First-principles data

ordered SnS<sub>1.5</sub>Se<sub>0.5</sub> [P3m1], aluminum substitutional on tin (next to 6 S), 1-in-8 replacement by r2SCAN+D3(BJ) (remark: doubtful) → total magnetic moment per cell 0.001 μ_B, largest on-site spin moment 0.000 μ_B
fluorite CaF<sub>2</sub> by DFT-HSE06 → calculated band gap 9.31 eV [experiment: band gap = 12.0 eV (298 K)]
Sn<sub>4</sub>CdHg<sub>3</sub>Se<sub>8</sub> [R3m] by SCAN0 (remark: doubtful: it includes the strain energy of another functional's geometry) → mixing energy relative to SnHgSe<sub>2</sub> and SnCdSe<sub>2</sub> in the R3m structure 0.716 meV atom⁻¹
RbBeF3 [P212121], neutral F vacancy (site 3 of 3), 40-atom cell by DFT-PBEsol → total magnetic moment per cell 1 μ_B, largest on-site spin moment 0.059 μ_B